DFT results

## Cd3O8Sn3Zn2 (P4mm), 3 GPa
PBE+D3(BJ) results
change in volume: -10.89 %

## HfZrS4 (P-3m1), +3% biaxial strain in the (0001) plane
GW (G0W0 from PBE) results
calculated band gap: 1.7 eV

## Mo6NiRh (Pm-3), +2% (110) biaxial strain
PET-OMAD-S (machine-learned potential) results
volume: 15 Å³/atom

## HfSSe (P-3m1)
PBE+D3(BJ) results
lattice constant a: 3.656 Å
lattice constant c: 23.67 Å
density: 7.016 g/cm³
mean distance to the nearest neighbour: 2.601 Å
shortest distance from S to its first shell of neighbours: 2.548 Å
longest distance from S to its first shell of neighbours: 2.549 Å

## ordered PbS0.5Se0.5 (R-3m)
DFT-PBEsol results
remark: without LO-TO splitting
highest zone-center phonon frequency: 189 cm-1

## ordered Zn0.5Cd0.5O (P4/mmm)
DFT-PBEsol results
remark: doubtful
density of states within about 0.2 eV of the Fermi level: 0.043 states/eV per atom

## Se2Sn3Te (Immm)
PET-OMAD-S (machine-learned potential) results
formation energy: -0.4 eV/atom

## wurtzite Si0.5Ge0.5 (P63mc)
optB88-vdW results
volume: 22 Å³/atom

## AgAuInPd (F-43m), +1.5% (111) biaxial strain
DFT-r2SCAN results
calculated band gap: 0.0 eV

## ordered Sn0.25Si0.25Ge0.5 (R3m)
SevenNet-0 (machine-learned potential) results
volume: 26 Å³/atom

## AgCu4PdSn2 (R3m)
DFT-PBE results
calculated band gap: 0.0 eV

## LaLuNbO8Ta (P2), +2% (010) biaxial strain
LAK results
hole mass (harmonic mean over directions): 1.968 m_e

## Cd4S3Se3Zn2 (P3m1)
DFT (LDA) results
remark: doubtful: it includes the strain energy of another functional's geometry
formation energy: -0.6 eV/atom

## C6Si5Sn (C2), +1.6% (100) biaxial strain
HSE06@PBE results
calculated band gap: 2.3 eV

## O5SbTa (Pm)
PW91 results
volume: 14 Å³/atom

## Zr5CN4 (C2/m), +2% biaxial strain in the (001) plane
DFT-PBEsol results
lattice constant a: 10.95 Å
lattice constant b: 3.303 Å
lattice constant c: 7.880 Å
density: 7.047 g/cm³
mean distance to the nearest neighbour: 2.277 Å
shortest distance from Zr to its first shell of neighbours: 2.264 Å